Simulation summary

Q: What does HSE06 give for K on Sb's site in rhombohedral Sb2Te3 [R-3m]?
A: The distance from the K atom to its nearest neighbour, Te (charge -2) is 3.28 Å and the displacement of the K atom from the lattice site (charge -2) is 0.08 Å.

Task: estimate the r2SCAN+rVV10 result for a K atom occupying a Mo lattice site (K(Mo)) in 2H-MoTe2 [P63/mmc] (remark: this charge state isn't settled).
Answer: distance from the K atom to its nearest neighbour, Te (charge -3) 2.99 Å and displacement of the K atom from the lattice site (charge -3) 0.07 Å